{"compound": "RhAl", "space_group": "Pm-3m", "system": "Sn on Al's site, rich limits set by the pure elements or spontaneous vacancies, ignoring other compounds", "method": "optB86b-vdW on r²SCAN geometries", "remark": "not checked against measurements", "Sn impurity formation energy in the Rh-rich limit, referenced to bulk Sn [eV]": 0.27, "Sn impurity formation energy in the Al-rich limit, referenced to bulk Sn [eV]": 2.00}
{"compound": "ZrN", "space_group": "Fm-3m, No. 225", "system": "Ge on the Zr site, rich limits from the elemental reference phases or the onset of spontaneous vacancy formation, neglecting secondary compound phases", "method": "r2SCAN", "remark": "not checked against measurements", "Ge impurity formation energy in the Zr-rich limit, referenced to bulk Ge [eV]": 5.29, "Ge impurity formation energy in the N-rich limit, referenced to bulk Ge [eV]": 3.08}
{"compound": "TiTaN2", "space_group": "I41/amd, No. 141", "system": "Ge on the N site, ordered alloy", "method": "r2SCAN", "remark": "not checked against measurements", "solution energy of Ge relative to bulk Ge and N2 [eV]": 6.42}
{"compound": "HfAl2O5 in the amorphous state", "system": "one triplet O2 molecule, min.-energy site, 1 cell, d(center–nearest atom) = 0.89 Å in pristine glass, min. contact d(O···Hf) = 2.43 Å", "method": "r²SCAN+rVV10", "remark": "not checked against measurements; a learned potential made the glass; bonds of the glass change; the search can miss sites where the gas takes an electron or reacts", "incorporation energy relative to the isolated gas species (negative if bound) [eV]": 0.61, "zero-point energy correction to the solution energy [eV]": 0.05}
{"compound": "Ni2Al3", "space_group": "P-3m1, No. 164", "system": "B interstitial defect, stablest configuration, B reservoir: α-rhombohedral B", "method": "PBEsol on rescaled r²SCAN geometries", "remark": "not checked against measurements; the lowest interstitial has a host atom off its site, which may take a high barrier to reach; in the undisturbed crystal it would dissolve less, bind to vacancies more strongly and perhaps move faster", "solution energy without ZPE correction [eV]": 1.64}
{"compound": "IrO2", "space_group": "P42/mnm, No. 136", "system": "Ag on the O site, rich limits from the elemental reference phases or the onset of spontaneous vacancy formation, neglecting secondary compound phases", "method": "r2SCAN", "remark": "not checked against measurements", "Ag impurity formation energy in the Ir-rich limit, referenced to bulk Ag [eV]": 5.41, "Ag impurity formation energy in the O-rich limit, referenced to bulk Ag [eV]": 6.84}
{"compound": "RuSi", "space_group": "Pm-3m, No. 221", "system": "Os interstitial defect", "method": "r2SCAN", "remark": "not checked against measurements; it pushes an atom of Ru off its site", "Os defect formation energy (reference: elemental bulk Os) [eV]": 7.89}
{"compound": "NbAl3", "space_group": "I4/mmm, No. 139", "system": "Sb on the Nb site", "method": "PBEsol on r²SCAN geometries", "remark": "not checked against measurements", "heat of solution of antimony (references: bulk Sb and bulk Nb) [eV]": 4.83}
{"compound": "V2AlC", "space_group": "P63/mmc, No. 194", "system": "N at a vacancy trap on the V sublattice, N coordinated by 3 Al and 2 V, vacancy formation energy included, N from NH3 releasing H2, removed V referenced to elemental V", "method": "r²SCAN+rVV10 on rescaled r²SCAN geometries", "remark": "not checked against measurements", "solution energy without ZPE correction [eV]": 3.84, "E_sol incl. r2SCAN ZPE [eV]": 3.43}
{"compound": "ZrSi2", "space_group": "Cmcm", "system": "P trapped at a vacancy of Zr, P next to 2 Si and 5 Zr, one Si atom moved from its own site to a site of Zr, including the vacancy's formation, P taken from P2 gas, removed Zr referred to the pure element", "method": "RPBE on rescaled r²SCAN geometries", "remark": "not checked against measurements", "solution energy without ZPE correction [eV]": 3.19, "E_sol incl. r2SCAN ZPE [eV]": 3.22}
{"compound": "Zr", "space_group": "P63/mmc, No. 194", "system": "substitutional Pd impurity", "method": "PBEsol on r²SCAN geometries", "remark": "not checked against measurements", "Pd defect formation energy (reference: elemental bulk Pd) [eV]": -0.65}
{"compound": "TiAl3", "space_group": "I4/mmm, No. 139", "system": "Rh on the Ti site, rich limits from the elemental reference phases or the onset of spontaneous vacancy formation, neglecting secondary compound phases", "method": "RPBE on r²SCAN geometries", "remark": "not checked against measurements", "Rh impurity formation energy in the Ti-rich limit, referenced to bulk Rh [eV]": -0.17, "Rh impurity formation energy in the Al-rich limit, referenced to bulk Rh [eV]": -1.72}
{"compound": "RhSi", "space_group": "Pnma, No. 62", "system": "P at a vacancy trap on the Rh sublattice, P coordinated by 5 Rh and 3 Si, one Si displaced from its site onto the Rh sublattice, vacancy formation energy included, P from PH3 with H2 as by-product, removed Rh referenced to elemental Rh", "method": "r2SCAN", "remark": "not checked against measurements", "solution energy without ZPE correction [eV]": 3.13, "heat of solution with zero-point correction [eV]": 2.95}
{"compound": "Ni3Si", "space_group": "Pm-3m, No. 221", "system": "Fe on the Si site", "method": "PBEsol on r²SCAN geometries", "remark": "not checked against measurements", "heat of solution of iron (references: bulk Fe and bulk Si) [eV]": 2.24}
{"compound": "RuTi", "space_group": "Pm-3m", "system": "F trapped at a vacancy of Ru, F next to 1 Ru and 4 Ti, including the vacancy's formation, F taken from HF with release of H2, removed Ru referred to the pure element", "method": "PBEsol on rescaled r²SCAN geometries", "remark": "not checked against measurements", "solution energy without ZPE correction [eV]": 2.88, "E_sol incl. r2SCAN ZPE [eV]": 2.82}
{"compound": "TaB2", "space_group": "P6/mmm, No. 191", "system": "F interstitial defect, energetically preferred site, F with 1 neighboring B, referenced to F2 gas", "method": "RPBE on rescaled r²SCAN geometries", "remark": "not checked against measurements; the real crystal is probably full of vacancies, unlike this ideal one", "solution energy without ZPE correction [eV]": 3.69, "E_sol incl. r2SCAN ZPE [eV]": 3.75}
{"compound": "WC", "space_group": "P-6m2", "system": "Pt on W's site", "method": "r2SCAN", "remark": "not checked against measurements", "heat of solution of platinum (references: bulk Pt and bulk W) [eV]": 3.35}
{"compound": "an extra Ir atom in amorphous LaAlO3", "system": "charge +1, Fermi level at mid-gap, mean over cells' lowest sites", "method": "HSE06 on r²SCAN geometries", "remark": "not checked against measurements; a learned potential made the glass", "solution energy (atomic Ir reference) [eV]": -3.87}
{"compound": "TiSi", "space_group": "Pnma, No. 62", "system": "He at a vacancy trap on the Si sublattice, He coordinated by 3 Ti, vacancy formation energy included, He referenced to He gas and removed Si to elemental Si", "method": "r²SCAN+rVV10 on rescaled r²SCAN geometries", "remark": "not checked against measurements", "solution energy without ZPE correction [eV]": 3.90, "E_sol incl. r2SCAN ZPE [eV]": 3.98}
{"compound": "IrSi", "space_group": "Pnma", "system": "Sb on Si's site", "method": "RPBE on r²SCAN geometries", "remark": "not checked against measurements", "heat of solution of antimony (references: bulk Sb and bulk Si) [eV]": 1.44}
{"compound": "NbC", "space_group": "Fm-3m, No. 225", "system": "Cl at a vacancy trap on the Nb sublattice, Cl in a Nb vacancy surrounded by 5 Nb and 9 C, C host atoms displaced from ideal sites, vacancy creation included, Cl supplied by HCl decomposition to H2, removed Nb to pure Nb", "method": "r2SCAN", "remark": "not checked against measurements; the defect's cell may have distorted, which slightly raises its energy", "solution energy without ZPE correction [eV]": 7.06, "heat of solution with zero-point correction [eV]": 7.06}
{"compound": "amorphous Ta2N with one added Zn atom", "system": "relaxed from the largest voids, site-averaged", "method": "PBEsol on r²SCAN geometries", "remark": "not checked against measurements; a learned potential made the glass; the glass settled further at some sites", "E_sol vs. bulk Zn [eV]": 0.03}
{"compound": "CaMgSi2O6 in the amorphous state", "system": "one H2O molecule, min.-energy site, 1 cell, d(center–nearest atom) = 2.2 Å in pristine glass, min. contact d(H···O) = 1.43 Å", "method": "r²SCAN+rVV10", "remark": "not checked against measurements; a learned potential made the glass; for the intact gas, which may also react with the glass", "incorporation energy relative to the isolated gas species (negative if bound) [eV]": -1.07, "zero-point energy correction to the solution energy [eV]": 0.11}
{"compound": "Ag", "space_group": "Fm-3m", "system": "Cl trapped at a vacancy, Cl next to 12 Ag, including the vacancy's formation, Cl taken from Cl2 gas", "method": "PBEsol on rescaled r²SCAN geometries", "remark": "not checked against measurements", "solution energy without ZPE correction [eV]": 0.13, "E_sol incl. r2SCAN ZPE [eV]": 0.13}
{"compound": "Ta5N6", "space_group": "P63/mcm", "system": "Be on N's site", "method": "RPBE on r²SCAN geometries", "remark": "not checked against measurements", "solution energy of Be relative to bulk Be and N2 [eV]": 2.67}
{"compound": "an extra Mo atom in amorphous SiOₓ with x = 1.75", "system": "charge +3, Fermi level at mid-gap, mean over cells' lowest sites", "method": "HSE06 on r²SCAN geometries", "remark": "not checked against measurements; the glass is a bond-switching model", "solution energy (atomic Mo reference) [eV]": 4.49}
{"compound": "OsAl", "space_group": "Pm-3m, No. 221", "system": "Br at a vacancy trap on the Al sublattice, Br coordinated by 8 Os and 6 Al, vacancy formation energy included, Br from HBr releasing H2, removed Al referenced to elemental Al", "method": "PBEsol on rescaled r²SCAN geometries", "remark": "not checked against measurements", "solution energy without ZPE correction [eV]": 5.16, "E_sol incl. r2SCAN ZPE [eV]": 5.15}
{"compound": "Nb2N", "space_group": "P-31m", "system": "F trapped at a vacancy of Nb, F next to 3 Nb and 3 N, including the vacancy's formation, F taken from HF with release of H2, removed Nb referred to the pure element", "method": "RPBE on rescaled r²SCAN geometries", "remark": "not checked against measurements", "solution energy without ZPE correction [eV]": 2.87, "E_sol incl. r2SCAN ZPE [eV]": 2.82}
{"compound": "RuAl", "space_group": "Pm-3m, No. 221", "system": "Cr on the Ru site", "method": "r2SCAN", "remark": "not checked against measurements", "heat of solution of chromium (references: bulk Cr and bulk Ru) [eV]": 0.64}
{"compound": "Ti2AlN", "space_group": "P63/mmc, No. 194", "system": "In interstitial defect", "method": "optB86b-vdW on r²SCAN geometries", "remark": "not checked against measurements; it pushes an atom of Al off its site", "In defect formation energy (reference: elemental bulk In) [eV]": 2.55}
{"compound": "ZrC", "space_group": "Fm-3m, No. 225", "system": "Nb on the Zr site, rich limits from the elemental reference phases or the onset of spontaneous vacancy formation, neglecting secondary compound phases", "method": "r2SCAN", "remark": "not checked against measurements", "Nb impurity formation energy in the Zr-rich limit, referenced to bulk Nb [eV]": -0.49, "Nb impurity formation energy in the C-rich limit, referenced to bulk Nb [eV]": -1.64}
{"compound": "Ta2AlC", "space_group": "P63/mmc, No. 194", "system": "Au interstitial defect", "method": "r2SCAN", "remark": "not checked against measurements", "Au defect formation energy (reference: elemental bulk Au) [eV]": 1.32}